Calculated properties

At the r2SCAN level, orthorhombic Hf3AlN (Cmcm, no. 63) shows a mean imaginary relative permittivity ε″ due to interband transitions in the 800–2500 nm range of 20.1, a mean absorption cross section per unit volume of a small sphere in water at wavelengths from 700 to 1350 nm of 6.6 μm² per μm³ and a mean absorption cross section per unit volume of a small sphere in water at wavelengths from 400 to 700 nm of 15.9 μm² per μm³.
According to r2SCAN+rVV10, CoAlSe3 (R3m) has a shear elastic modulus of 27 GPa and a Young's modulus E of 69 GPa.
According to r2SCAN, ZnSc8Ti9N18 (P4/mmm) has a shear elastic modulus of 186 GPa and a Young's modulus E of 447 GPa.
According to r2SCAN, cubic MgNb4Se8 (F-43m, no. 216) has a density of 5.79 g/cm³, an energy relative to the most stable decomposition products of 65 meV atom⁻¹ and a cohesive energy of the solid of 4.71 eV per atom.
According to r2SCAN, the (112) face of tetragonal MgGa2SnN4 (I-42m, no. 121) (another termination) (remark: may be polar) has a surface energy γ of 2.43 J/m2.
At the r2SCAN level, tetragonal Nb2MoSe (P4/nmm, no. 129) (species: O2) shows an energy release (−ΔE) on reactive uptake of O2 of 8.72 eV per molecule and a first-step O2 uptake by mass of 1.1 %.
According to Boltzmann transport in two models of scattering (r2SCAN's bands fitted to HSE06's, with spin-orbit coupling), rhombohedral BiCuTeSe (R3m, no. 160) (temperature: 300, bands: hse06, doping: 20) has a dual-sign Seebeck coefficient at 300 K of 0.0 uV/K.
At the r2SCAN level, tetragonal BeInGaSnAs4 (I-4, no. 82) shows a density of 5.33 g/cm³, an energy relative to the most stable decomposition products of 11 meV atom⁻¹ and a cohesive energy of the solid of 3.28 eV per atom.
According to Boltzmann equation in PET-OMat, on a structure that the potential relaxed and DFT didn't, orthorhombic MgVO3 (Cmcm, no. 63) (temperature: 300) has an off-diagonal fraction κOD/κL at 300 K (phonon Boltzmann transport, MLFF) of 2.90 %, a Γ_4ph/Γ_total of heat-carrying modes (300 K, BTE, ML potential) of 20.0 %, a κ-weighted median phonon MFP (MLIP, BTE, 300 K) of 48.3 nm, a 300 K lattice thermal conductivity (LTC) along a from the Peierls–Boltzmann equation using a machine-learned potential of 10.81 W m⁻¹ K⁻¹, a b-axis lattice thermal conductivity at 300 K (machine-learned interatomic potential, phonon BTE) of 10.65 W m⁻¹ K⁻¹ and a phonon thermal conductivity along the c axis at 300 K from the BTE with an ML potential of 10.99 W m⁻¹ K⁻¹.
According to HSE06, CsAl3GeSb2 (P42/mmc) has a mean atomic volume of 30.1 A^3/atom.
At the TASK level, ZrPdSn (F-43m) shows a calculated TASK lowest direct band gap minus fundamental band gap of 0.90 eV.
According to r2SCAN+U, orthorhombic Ba3NiO4 (Pmmm, no. 47) has a density of 6.27 g/cm³ and an energy relative to the most stable decomposition products of 35 meV atom⁻¹.
At the r2SCAN+rVV10 level, cubic Ru2VIn (Fm-3m, no. 225) shows a calculated VBM–CBM gap of 0.00 eV.
According to r2SCAN, hexagonal La6CuCd (P-6, no. 174) has a formation energy per atom of -0.10 eV per atom.
According to r2SCAN, BeMo3Se4 (P1) has a net magnetization of 0.00 μ_B/atom.
At the phonons at Γ and the response to a field (r2SCAN) level, ZnSnO2 (C2/m) shows a static dielectric constant used in AMSET of 14.3 and an effective polar optical phonon energy of 47 meV.
According to r2SCAN, MoAlB4 (P6/mmm) has a mean atomic volume of 8.6 A^3/atom.
At the HSE06+D3 level, Ba3Mg4Cd2As6 (I4/mmm) shows a calculated VBM–CBM gap of 0.97 eV.
At the r2SCAN level, monoclinic BaEuF4 (P21/m, no. 11) shows a mean atomic volume of 16.2 A^3/atom.
At the G₀W₀@r2SCAN, with spin-orbit coupling where it matters, at 300 K level, hexagonal KNbS2 (P-6m2, no. 187) shows a G0W0 electron density-of-states effective mass of 3.25 m_e.
At the r2SCAN+rVV10 level, the (11-1) face of monoclinic Cs2BeGeTe4 (Cc, no. 9) (remark: may be polar) shows a surface energy γ of 0.29 J/m2.
At the r2SCAN level, tetragonal ordered Ga0.5Al0.5BAs2 (I-4, no. 82) shows a bulk modulus of 100 GPa.
At the Boltzmann equation in the hybrid HSE06 level, rutile HfO2 (temperature: 300, grain: 20) shows an average lattice thermal conductivity at 300 K from the Boltzmann transport equation (HSE06) of 27.76 W m⁻¹ K⁻¹, a lowest directional lattice thermal conductivity at 300 K from the Boltzmann transport equation with HSE06 of 23.45 W m⁻¹ K⁻¹, a ratio of maximum to minimum directional lattice thermal conductivity at 300 K from the Boltzmann transport equation with HSE06 of 1.55, an average phonon linewidth-to-frequency ratio at 300 K from the Boltzmann transport equation with HSE06 of 1.36 %, a wave-like tunneling fraction of κL at 300 K from the Boltzmann transport equation with HSE06 of 0.76 % and a directionally averaged HSE06 κL at 300 K with 20 nm grains of 9 W m⁻¹ K⁻¹. Experiment gives HfO2 (phase not stated) a thermal conductivity of 1.14 W/(m K) (298 to 698 K).
At the r2SCAN, of the electrons alone, at long wavelengths level, wurtzite-derived MgGeN2 shows a refractive index anisotropy (Δn) of 0.045 and an optical index n of 2.158.
According to r2SCAN, from the Fermi surface, trigonal KBaSnNb3O9 (P3m1, no. 156) has an average Drude plasma frequency of 3.43 eV.
According to PBEsol, hexagonal Ni9In7Ga2 (P6/mmm, no. 191) has a phonon-limited resistivity along the most conductive direction at 300 K of 3.23 μΩ cm, a ratio of the resistivity along the least conductive direction to that along the most conductive of 8.21, a resistivity due to phonon scattering at 77 K, calculated with Ziman's formula of 1.20 μΩ cm, a phonon-limited temperature coefficient of resistivity α (300 K) of 0.363 % per K, a Drude relaxation time at 300 K of 25.3 fs and a plasma frequency (PBEsol) of 4.98 eV.
At the HSE06 level, tetragonal CuZn2AlS4 (I-42m, no. 121) shows a calculated smallest direct gap of 3.02 eV, a density of 3.76 g/cm³ and an energy relative to the most stable decomposition products of 1 meV atom⁻¹.
At the r2SCAN+rVV10 level, ZnInNS (R3m) shows a density of 5.46 g/cm³, an energy relative to the most stable decomposition products of 43 meV atom⁻¹ and a cohesive energy of the solid of 3.57 eV per atom.
At the HSE06 level, hexagonal Sr3Ir2O8 (P-62c, no. 190) shows a calculated VBM–CBM gap of 2.27 eV.
At the r2SCAN+U level, the (10-14) face of rhombohedral LaBiFe2O6 (R3, no. 146) (remark: may be polar) shows a surface energy γ of 1.24 J/m2.
At the vdW-DF-cx level, trigonal YMgTe2 (P-3m1, no. 164) shows a density of 5.56 g/cm³, an energy relative to the most stable decomposition products of 38 meV atom⁻¹ and a total density of states (TDOS) at EF of 0.37 per eV per atom.
At the HSE06+D3 level, Zn2AsI (I-42d) shows a formation energy per atom of -0.35 eV per atom.